Computed values

Crystal; Space group; System; Method; off-centre shift of fluorine relative to its lattice site [angstrom]
Ir; Fm3̄m, no. 225; interstitial-substitutional C-F pair, with F replacing Ir and displaced from the ideal lattice site,, 108-site supercell, 2.44 Å apart, sharing no host neighbours, C beside 5 Ir, F beside 3 Ir; r²SCAN; 0.70